At the r2SCAN meta-GGA level, interstitial Zn at the perfect 60° dislocation in Si in Fd-3m (Burgers vector 1/2⟨110⟩, line along ⟨110⟩, glide plane (111), core structure: glide set, with a 5/7 ring and its core atoms paired along the line, one defect per 15.4 Å of line) (remark: this method missed its lab check) shows a binding energy to the dislocation (positive if they attract, Fermi level 0.21 eV above the valence band) of 1.31 eV and a binding energy to the dislocation (positive if they attract, Fermi level 0.34 eV above the valence band) of 1.44 eV.